crystal	symmetry	method	computed band gap E_g [eV]
Al₅P₃N₂	R3m	r2SCAN	0.30